DFT results

| compound | symmetry | functional | remark | onset of direct absorption at 1 per μm [eV] | calculated onset above band gap [eV] | onset of direct absorption at 10 per μm [eV] | direct absorption at 589 nm [per μm] | efficiency of an ideal solar cell 0.5 μm thick by direct absorption [%] |
|---|---|---|---|---|---|---|---|---|
| C$_{19}$H$_{14}$F$_{2}$O$_{5}$ | P$\bar{1}$ | r2SCAN+rVV10 shifted to the HSE06 gap | - | 3.64 | 0.01 | 3.67 | 0.00 | 0.7 |
| BaGeF$_{6}$ | R$\bar{3}$m | r2SCAN shifted to the HSE06 gap | - | 9.12 | 0.47 | 9.65 | 0.00 | 0.0 |
| Rb$_{4}$PuO$_{5}$ | I4 | r2SCAN shifted to the HSE06 gap | - | 3.22 | 0.16 | 4.23 | 0.00 | 0.6 |
| C$_{20}$H$_{10}$O$_{18}$Sm$_{2}$ | P$\bar{1}$ | r2SCAN+rVV10 shifted to the HSE06 gap | 4f levels left out | 3.81 | 0.02 | 3.85 | 0.00 | 0.2 |
| ordered Rb$_{0.5}$K$_{1.5}$SeO$_{3}$ | P$\bar{3}$ | r2SCAN shifted to the HSE06 gap | - | 5.89 | 0.21 | 6.02 | 0.00 | 0.0 |
| CaBiGaB$_{2}$O$_{7}$ | Cmm2 | r2SCAN shifted to the HSE06 gap+SOC | - | 4.49 | 0.17 | 4.49 | 0.00 | 0.0 |
| AlSeI | Pca2$_{1}$ | r2SCAN+rVV10 shifted to the HSE06 gap | - | 3.90 | 0.05 | 4.10 | 0.00 | 0.1 |
| C$_{17}$H$_{12}$BrF$_{5}$N$_{2}$ | P1 | r2SCAN+rVV10 shifted to the HSE06 gap | - | 4.59 | 0.06 | 5.26 | 0.00 | 0.0 |
| Y$_{2}$MnSnO$_{6}$ | R3 | r2SCAN+U shifted to the HSE06 gap | - | 4.27 | 0.93 | 4.92 | 0.00 | 0.2 |
| Sr$_{2}$SnVO$_{6}$ | P2$_{1}$/c | r2SCAN+U shifted to the HSE06 gap | - | 2.95 | 0.18 | 3.08 | 0.00 | 3.6 |
| SbXeF$_{7}$ | P2$_{1}$/c | r2SCAN+rVV10 shifted to the HSE06 gap | - | 4.92 | 0.23 | 5.94 | 0.00 | 0.0 |
| Ca4SiN4 | P-1 | r2SCAN shifted to the HSE06 gap | - | 3.00 | 0.31 | 3.40 | 0.00 | 4.3 |